Calculated properties

PBEsol gives URuGa [P-62m] (+0.75% uniaxial strain along [0001]) an average transverse strain of -0.359 %.
HSE06+D3 gives AlSCl [R3m] (+1.6% uniaxial strain along [11-20]) an average transverse strain of -0.357 %.
r2SCAN predicts that UReB3 [P63/mmc] (+0.8% uniaxial strain along [11-20]) has an average transverse strain of -0.153 %.
r2SCAN gives Zn4MgSe2Te3 [R3m, No. 160] (-2% uniaxial strain along [11-20]) an average transverse strain of 0.553 %.
r2SCAN gives Al2Ga4PSb5 [P3m1, No. 156] (+0.75% uniaxial strain along [1-100]) an average transverse strain of -0.152 %.
PBEsol gives AlB2-type CrB2 [P6/mmm, No. 191] (+1% uniaxial strain along [0001]) an average transverse strain of -0.187 %.
rVV10 predicts that Sn4VTe10 [P-3m1, No. 164] (-2% uniaxial strain along [11-20]) has an average transverse strain of 1.134 %.
r2SCAN predicts that AlTi2C MAX phase (-3% uniaxial strain along [1-100]) has an average transverse strain of 0.529 %.